{"formula": "Na8Se3O", "sg": "Pm-3m", "xc": "DFT-LDA", "remark": "doubtful: it includes the strain energy of another functional's geometry", "energy of mixing ΔE_mix (reference states: Na2Se and Na2O, both in space group Fm-3m) [meV per atom]": 70.6}